DFT results

We ran rev-vdW-DF2 on an ordered monolayer of the silanetriol C12H28O3Si (O-H* + R-Si(OH)3 → O-Si(OH)2R* + H2O, R = dodecyl) on SiO2(0001) (α-quartz, 9.7 geminal SiOH/nm²) (coverage 4.87 molecules nm⁻², 1 per surface cell) (remark: not checked against measurements; the silanes aren't cross-linked; includes a rearrangement of the surface) and found that its reaction energy per molecule (from the uncoated surface and the gas, negative if favourable) is -1.39 eV and its reaction energy per area (from the uncoated surface and the gas, negative if favourable) is -6.8 eV/nm².

We ran transition-state theory on rev-vdW-DF2//r2SCAN+rVV10 on the reaction HfCp(NMe2)3 → Hf(C5H5)(NMe2)2* + NMe2* (HfCp(NMe2)3 = (cyclopentadienyl)tris(dimethylamido)hafnium) at a full inhibitor layer of 1,2,4-triazole (bound by triazole → C2H3N3*; 3.8 per nm²) on clean (0001) facet of Ru (1.57 nm² supercell, gas pressure 10 Pa) (remark: not checked against measurements; a structure isn't fully relaxed; from a constrained structure, not a true saddle; the inhibitors move aside, over an unknown barrier; with estimated vibrations) and found that its log10 of the rate constant of the reaction from the adsorbed state in s⁻¹ (250 °C) is -18.0.

We ran harmonic transition-state theory on RPBE//rev-vdW-DF2 on the reaction Ti(CH3CH(CH3)O)2(NH)* → Ti(CH3CH(CH3)OH)(CH3CH(CH3)O)N* on N/Ti-terminated TiN(100) and found that its log10 of the forward rate constant in s⁻¹ (200 °C) is -7.6, its log10 of the forward rate constant in s⁻¹ (300 °C) is -4.2, its log10 of the forward rate constant in s⁻¹ (400 °C) is -1.7 and its log10 of the backward rate constant in s⁻¹ (300 °C) is 9.3.

We ran optB88-vdW//rev-vdW-DF2 on an N,N'-dimethylacetamidinate (Me-amd) adlayer on Al/Co-terminated CoAl(110) (1.6 nm² cell, Me-amd: N,N'-dimethylacetamidinate) (remark: not checked against measurements) and found that its mean formation energy per adsorbate (0.6 per nm², against CH4(g), NH3(g) and H2(g)) is 2.71 eV, its mean formation energy per adsorbate (1.9 per nm², against CH4(g), NH3(g) and H2(g)) is 2.71 eV, its mean formation energy per adsorbate (2.5 per nm², against CH4(g), NH3(g) and H2(g)) is 2.76 eV, its mean formation energy per adsorbate (3.1 per nm², against CH4(g), NH3(g) and H2(g)) is 2.89 eV and its mean formation energy per adsorbate (3.8 per nm², against CH4(g), NH3(g) and H2(g)) is 3.15 eV.

When an In atom (with a share of the trapped electrons; neighbours O at 2.15, 2.15, 2.27 and 2.45 Å; nearest metal In at 2.97 Å; 3.25 Å from the defect) at interstitial H (charge -1; as a hydroxyl; nearest metals Ga at 2.4 Å, In at 2.6 Å, In at 2.7 Å, Ga at 2.7 Å and Ga at 2.9 Å) in amorphous InGaZnO4 with a low mass density of 5.53 g cm⁻³ is calculated with HSE06 on r2SCAN geometries (remark: such values missed their lab check, which had only other elements; a learned potential made the glass; metals trap two of the electrons, and in HSE06 such forms are almost never as stable as charge +1), the quadrupole coupling C_Q of ¹¹⁵In is -254 MHz and the field-gradient asymmetry η is 0.66.

We ran scalar-relativistic LDA on the Ne + La system (two neutral atoms in free space) (lowest electronic state found, relative to the separated-atom limit) (remark: not checked against measurements) and found that its interaction energy (1.1 Å apart) is 55.15 eV, its interaction energy (1.2 Å apart) is 37.05 eV, its interaction energy (1.3 Å apart) is 25.38 eV, its interaction energy (1.4 Å apart) is 17.44 eV, its interaction energy (1.5 Å apart) is 11.87 eV and its interaction energy (1.6 Å apart) is 7.965 eV.

We ran HSE06 on interstitial N in BN in F-43m (charge +1, spin 1, about D2d symmetry, nucleus: B with 4 N at 1.54 to 1.57 Å, 3.6 Å from the atom with the most spin, mean of 8 alike) (remark: in a test radical the isotropic part was over 25% off the all-electron value) and found that its principal ¹¹B hyperfine value (smallest in size) is 2.03 MHz, its principal ¹¹B hyperfine value (middle in size) is 2.09 MHz, its principal ¹¹B hyperfine value (largest in size) is 4.25 MHz and its core-polarization part of the isotropic ¹¹B hyperfine coupling is -0.39 MHz.

When adsorbed ZnI2 on Mo(110) is calculated with optB88-vdW//rev-vdW-DF2 (remark: the same calculation in rev-vdW-DF2 missed its lab check on binding energies; a bond is so stretched that an adsorbate may be little more than its pieces; some starts fell apart, so it may be short-lived), the harmonic free energy of adsorption at 10 Pa (200 °C) is -2.44 eV, the harmonic free energy of adsorption at 10 Pa (300 °C) is -2.20 eV and the harmonic free energy of adsorption at 10 Pa (400 °C) is -1.95 eV.

When randomly distributed Li_Al substitutional defects in Al3Li in No. 221 (concentration 8% on the aluminum sublattice, 5.8 per 100 sites overall) is calculated with PBEsol, the root-mean-square displacement of the atoms from their lattice sites is 0.03 Å and the largest principal strain against the perfect crystal at equal volume (in any cell, uncertain by up to 2 points) is 0.3 %.

When a Cl atom (bonded to As; one of 2 alike) of intact adsorbed AsCl3 on uncovered (111) face of copper (adsorbed at an areal density of 1.14/nm²) is calculated with r2SCAN ΔSCF on r2SCAN+rVV10 geometries (remark: not checked against measurements; at best metastable, as a reacted form is lower), the core-level Cl 2p3/2 binding-energy shift (relative to Cl bonded to As in gaseous AsCl3, after adding the adsorbate-free surface's work function) is -2.88 eV, the initial-state part of the Cl 2p3/2 shift (relative to Cl bonded to As in gaseous AsCl3, after adding the adsorbate-free surface's work function) is -0.04 eV and the final-state (screening) part of the Cl 2p3/2 shift (relative to Cl bonded to As in gaseous AsCl3, after adding the adsorbate-free surface's work function) is -2.84 eV.

When gaseous GaH (name: gallium monohydride) is calculated with CCSD(T)//ωB97X-D3(BJ) (remark: not checked against measurements), the adiabatic ionization energy is 8.50 eV and the vertical electron affinity is 0.10 eV.

When Au diffusing by the vacancy mechanism in pentatitanium trisilicide in No. 193 (substituting for Ti, as a complex with a vacant Ti site) is calculated with RPBE on r2SCAN geometries (remark: not checked against measurements; activation energies built on it missed their lab check), the migration barrier (along [001]) is 2.47 eV, the upper bound on the migration barrier (in all three dimensions) is 2.98 eV and the top of the highest hop in which the guest moves (above the lowest guest-vacancy pair) is 1.05 eV.